We ran r2SCAN meta-GGA on Al2Ag10Sr (Fmmm) and found that its 4d-projected electron count per Ag site in the occupied bands is 9.8, its barycentre of the filled part of the Ag 4d band referenced to the Fermi energy is -5.07 eV, its 3p-projected electron count per Al site in the occupied bands is 2.7 and its barycentre of the filled part of the Al 3p band referenced to the Fermi energy is -3.54 eV.
We ran r²SCAN+rVV10 on Ra4PoI5 (Immm) and found that its 6p-projected electron count per Po site in the occupied bands is 5.4, its barycentre of the filled part of the Po 6p band referenced to the Fermi energy is -3.62 eV, its 5p-projected electron count per I site in the occupied bands is 5.8 and its barycentre of the filled part of the I 5p band referenced to the Fermi energy is -5.16 eV.
When β-CrPO4 is calculated with r²SCAN+U shifted to the HSE06 gap, the index of refraction along a at a wavelength of 589 nm is 1.84, the refractive index at 589 nm for light polarized along b is 1.90 and the real part of the refractive index for E ∥ c at 589 nm is 1.90.
We ran r2SCAN meta-GGA on Li4BaAs2 (R-3m) and found that its formation energy relative to the convex hull is 0.0 meV atom⁻¹, its atomisation energy per atom is 3.00 eV/atom and its volumetric mass density is 3.61 g/cc.
When 1T-RhTe2 is calculated with r²SCAN+rVV10, the width of the photon-energy range with hyperbolic dispersion is 0.00 eV and the average imaginary part of the interband relative permittivity (800–2500 nm) is 21.
We ran r2SCAN meta-GGA on ZnAuPd14 (Amm2) and found that its magnetic moment at the Au site is 0.03 μB.
When Cs2RbBiCl6 (P21/c) is calculated with HSE06 hybrid DFT, the computed min. direct gap is 5.06 eV, the computed band gap in the presence of spin-orbit coupling is 3.89 eV and the computed spin-orbit-corrected direct band-gap energy is 3.91 eV.
When Ag3Na4Br8 (C2/m) is calculated with r²SCAN+rVV10, the D(E_F) is 0.43 per eV per atom.
When CdMgGe2O6 (C2/c) is calculated with r2SCAN meta-GGA, the electron DOS mass m_de is 0.32 mₑ, the 300 K effective density of conduction-band states N_C is 4.6e+18 per cm³, the energy separation to the next conduction band is 2.61 eV, the hole effective mass m_p* is 2.7 mₑ, the hole density-of-states effective mass is 3.6 mₑ and the valence band effective density of states N_v at room temperature is 1.7e+20 per cm³.
When LiH2SeI (Pmma) is calculated with r²SCAN+rVV10, the c-axis hole effective mass is 0.75 mₑ, the hole effective mass along a is 1.0 mₑ and the b-axis hole mass m_h,b is 1.9 mₑ.
We ran r2SCAN meta-GGA on Zn2Zr6Sc (C2/m) and found that its N_3d(E_F) of Sc in states/(eV·Sc atom) is 0.87, its N_4d(E_F) of Zr in states/(eV·Zr atom) is 0.95 and its N_3d(E_F) of Zn in states/(eV·Zn atom) is 0.013.
We ran r2SCAN meta-GGA on Rh3LiK2F12 (R-3m) and found that its mean Bader atomic volume of potassium is 23.5 Å3, its mean Bader atomic volume of lithium is 2.9 Å3, its mean Bader atomic volume of rhodium is 12.1 Å3 and its mean Bader atomic volume of fluorine is 14.5 Å3.